Calculated properties

PBE0-D3(BJ) run on gaseous TaF5(thf), thf: tetrahydrofuran finished: μ = 6.46 D, HOMO level = -9.13 eV, computed ε_LUMO − ε_HOMO = 7.66 eV, zero-point vibrational correction = 343.4 kJ/mol, molar entropy under standard conditions of pressure, 298 K = 481 J/(mol K), wavenumber of the strongest IR-active mode in the harmonic approximation = 636 cm^-1
r2SCAN meta-GGA run on interstitial F at the Σ9 (221)[1-10] symmetric tilt grain boundary in CsCl-type RuAl, 1.25 solute atoms per nm² finished: nearest-neighbour F–Al spacing (minimum) = 1.86 Å, nearest-neighbour F–Ru spacing (minimum) = 2.38 Å, Bader charge qB of the F impurity = -0.96 e, dilation normal to the GB plane relative to the clean GB = 0.09 Å